First-principles data

Within r2SCAN, Co-doped Rh Σ5 (310)[001] symmetric tilt grain boundary (fcc) (areal solute density 1/0.91 nm⁻²) (remark: not checked against measurements) is found to have an E(solute at its as-cleaved free-surface site) − E(solute on a substitutional site in bulk Rh) of -0.08 eV.